Calculated properties

Within DD-PBE0 on HSE06 geometries, a Li atom occupying an Al lattice site adjacent to a Ti atom occupying an Al lattice site in AlN (charge +1, spin 1, about C1 symmetry, nucleus: N with 3 Al at 1.89 to 1.92 Å and 1 Li at 2.16 Å, with the most spin) (remark: the ground state is unsure) is found to have an isotropic ¹⁴N hyperfine coupling a of 9.59 MHz, an axial ¹⁴N hyperfine coupling b (A∥ = a + 2b) of 17.4 MHz, a quadrupole coupling eQVzz/h of ¹⁴N of 5.62 MHz and a net spin on the atom (in its Voronoi cell) of 0.749 electrons.